compound & space group & theory & remark & relative energy vs. the Cmmm polymorph [meV atom⁻¹] \\
\hline
RuFe & Pm-3m & DFT-PBEsol & doubtful: it includes the strain energy of another functional's geometry & -92.95 \\
diniobium pentoxide & Pbam & DFT-r2SCAN & doubtful: it includes the strain energy of another functional's geometry & 67.52 \\